Computed values

* Pb₃MgS₂Se₂ (R3̄m, No. 166): r²SCAN (remark: without LO-TO splitting) top zone-centre optical mode 250 cm^-1